We ran r2SCAN on an In atom (bonded to 5 O; 3.13 Å from the defect) at an O vacancy holding one H (charge +1; as H on metal; the missing O was bonded to 2 In and 1 Ga; nearest metals In at 2.0 Å, Ga at 2.0 Å, In at 2.1 Å, Ga at 3.0 Å and In at 3.5 Å) in amorphous InGaZnO₄ with a low mass density of 5.24 g cm⁻³ (remark: not checked against measurements; a learned potential made the glass; without the cell's charged background, about 0.2 eV higher per unit of positive charge; with the core hole its sign may differ) and found that its initial-state contribution to the In 1s binding energy shift from the average over In atoms in the defect-free film is 0.54 eV and its change in the atom's initial-state In 1s binding energy on introducing the defect is 0.17 eV.